Simulation summary

Within HSE06, interstitial O near the interface of amorphous HfO2 on amorphous Al2O3 (0.9 Å into the amorphous HfO2 from interface 1, bonded to 1 Hf + 1 O at charge +2, bonded to 2 Al + 1 Hf at charge -2) (remark: one site in one model; its depth differs with its charge) is found to have a total spin moment in charge state -1 of 1 Bohr magnetons, a length of the shortest bond formed by the O atom, with Al, charge state -1 of 1.818 Å, a q<sub>IAO</sub>(O), charge state -1 of -0.72 e and a max. Hirshfeld spin per atom (O, q = -1) of 0.54 Bohr magnetons.
dissociation of adsorbed SiH<sub>3</sub>Cl into SiH<sub>3</sub>* and Cl* on Si-terminated TaSi<sub>2</sub>(10-12) bearing 3.9 N(CH<sub>3</sub>)<sub>2</sub> per nm² (1.53 nm² surface supercell) was studied in rev-vdW-DF2 (remark: the layer rearranges into a higher form than its reference, and a lower one may exist), where its length of the breaking Si-Cl bond in the transition state equals 3.63 Å, its magnitude of the imaginary frequency at the transition state in the rigid-slab approximation equals 35 cm-1, its net Bader charge on the adsorbate in the activated complex equals -0.92 e and its zero-point energy correction to the forward activation energy equals -0.04 eV.
Within a mean-field microkinetic model on optB88-vdW//rev-vdW-DF2 (worse than guessing on published processes), thermal ALD growth of Ir on Ir(100) with [Ir(η⁵-C5H4Me)(η⁴-1,5-C8H12)] in the first half-cycle and CH<sub>3</sub>OH in the second (doses: 10 Pa for 2 s then 100 Pa for 10 s, with 5 s purges, cod: 1,5-cyclooctadiene) (remark: this model missed its lab check; the model has no sink for the precursor's carbon, so any that stays limits growth; no growth of Ir, with solid C favoured; that may be false, as this functional puts deposition too far uphill) is found to have a net GPC (Ir, 100 °C) of 0.00 atoms/nm², a net GPC (Ir, 200 °C) of 0.00 atoms/nm², a net GPC (Ir, 300 °C) of 0.00 atoms/nm² and a net GPC (Ir, 400 °C) of 0.00 atoms/nm².
Nickel hopping between interstitial positions in cubic GaP (path: the lowest for long-range travel, charge 0) was studied in r2SCAN (remark: not checked against measurements), where its barrier height for migration equals 0.66 eV, its activation volume for migration (positive when the barrier increases with pressure) equals -1.2 Å^3, its dE_m/dε for in-plane biaxial strain, (001) plane (ε > 0 in tension, min. over orientations) equals 5 meV/%, its strain derivative of the migration barrier for biaxial strain in the (001) plane (tensile positive), maximum over orientations equals 12 meV/%, its minimum strain derivative of the migration barrier over orientations, uniaxial stress along [110] (tensile strain positive) equals -14 meV/% and its maximum strain derivative of the migration barrier over orientations, uniaxial stress along [110] (tensile strain positive) equals 25 meV/%.
Within LDA on r2SCAN+rVV10 geometries, a shorted capacitor of tetragonal (P4mm) PbTiO3 (001) between Ru(0001) electrodes (11 cation planes thick, ending in TiO2, hcp Ru strained to fit the film, abrupt single-domain model) (remark: the same calculation in r2SCAN+rVV10 missed its lab check; a band edge is near the Fermi level in r2SCAN+rVV10, so carriers may spill into the film; electrons in the film probably pin an interface's barrier; includes any change in the interface's bonding) is found to have a ΔΦ<sub>B</sub> for electrons (P away from electrode − P toward electrode) of 0.12 eV.
dissociation of adsorbed Si<sub>2</sub>H<sub>6</sub> into 2 SiH<sub>3</sub>* on Si-terminated NiSi<sub>2</sub>(111) precovered with 7.8 CO nm⁻² (1.15 nm² surface supercell) was studied in harmonic transition-state theory on r2SCAN+rVV10//rev-vdW-DF2 (remark: the same calculation in rev-vdW-DF2 missed its lab check on clean surfaces' barriers; the surface itself rearranges; the layer rearranges into a lower form than its reference; the layer has a lower arrangement that the search missed; counts from the reactant's rearranged layer; the top may be too high, as its layer is in a higher form than the reactant's; the layer is metastable), where its 200 °C forward rate constant, log10(k/s⁻¹) equals -3.7, its 300 °C forward rate constant, log10(k/s⁻¹) equals -1.1 and its 400 °C forward rate constant, log10(k/s⁻¹) equals 0.7.
An O atom (neighbours Zn at 1.94 Å (which has 4 O), Zn at 1.97 Å (4 O), Zn at 2.00 Å (4 O), In at 2.19 Å (4 O); 3.15 Å from the defect) at an O vacancy (charge 0; the missing O was bonded to 1 In and 3 Zn; nearest metals Zn at 1.6 Å, In at 1.6 Å, Zn at 2.2 Å, Zn at 2.8 Å and In at 3.3 Å) in non-crystalline In-Zn oxide of metal composition In:Zn = 1:2 (spectrum broadened by 1 eV, photon energies calibrated using the experimental ZnO peak) was studied in r2SCAN with half a core hole (remark: such values missed their lab check; a learned potential made the glass; it may ionize in a larger cell), where its O K-edge onset energy (σ = 0.25 Mb) equals 531.61 eV, its O K-edge XAS intensity-weighted average energy (IWAE, 528–548 eV) equals 538.67 eV, its O K-edge NEXAFS peak position (1st of 3) equals 534.4 eV, its O K-edge photoabsorption peak location (no. 2 of 3) equals 536.9 eV and its energy position of peak 3 of 3 in the O K-edge absorption spectrum equals 538.4 eV.
Within r2SCAN, cubic CeO<sub>2</sub> (#225) (fluorite, sheared on the (001) plane in the [100] direction, all other stresses relaxed to zero) is found to have a lowest phonon frequency at 24.5% shear strain (small-supercell wavevectors, translational modes excluded, negative if imaginary) of -0.06 THz.
Mg_Ga near the interface of pseudomorphic Al<sub>0.25</sub>Ga<sub>0.75</sub>N on GaN(0001) (4.0 Å into the Al0.25Ga0.75N from interface 1, the Ga face, (0001), of GaN against Al0.25Ga0.75N) was studied in r2SCAN (remark: one site in one model; shallow levels aren't counted), where its lowest-energy charge state over the entire GaN bandgap equals -1 e.
Within r2SCAN, an O atom (bonded to 3 In; to 4 In without the defect; 3.41 Å from the defect) at interstitial H (charge -1; as H on metal; nearest metals In at 1.7 Å, In at 2.5 Å, In at 3.1 Å, In at 3.3 Å and In at 3.4 Å) in non-crystalline In-Zn oxide of metal composition In:Zn = 5:1 (remark: not checked against measurements; a learned potential made the glass; usually not the lowest form at this charge; includes a lasting rearrangement of the glass; without the cell's charged background, about 0.2 eV higher per unit of positive charge; with the core hole its sign may differ) is found to have an initial-state oxygen 1s core-electron binding energy minus its mean value in the film without defects of 0.19 eV and an initial-state ΔBE(O 1s) vs. the same atom without the defect of 0.02 eV.
Within r2SCAN+rVV10//rev-vdW-DF2, the surface reaction between Zn(C<sub>2</sub>H<sub>5</sub>)<sub>2</sub>* and WO<sub>2</sub>Cl<sub>2</sub>* giving Zn(C<sub>2</sub>H<sub>5</sub>)<sub>2</sub>Cl* and WO<sub>2</sub>Cl* on tungsten (110) (remark: the same calculation in rev-vdW-DF2 missed its lab check; a pose with a barely broken bond is lower; the path's real top is probably higher; only an estimate, as no saddle converged) is found to have an activation energy E<sub>a</sub> (reference: reactants adsorbed separately) of 1.78 eV.
the (100) cubic BeTe surface (#216) (Be termination, counter-surface Te, 19.8 Å slab relaxed in a 1×1 cell, cut in a 1.42 Å gap between planes, highest-lying Te atom) was studied in r2SCAN (remark: the clean faces are a reconstruction, which may need heat to form; may depend on the slab's thickness), where its vertical shift from the bulk lattice site (positive towards the vacuum) equals 0.22 Å, its lateral displacement relative to the bulk-terminated position equals 0.09 Å, its q<sub>Bader</sub> equals -1.73 e and its minimum Te-Be distance equals 2.432 Å.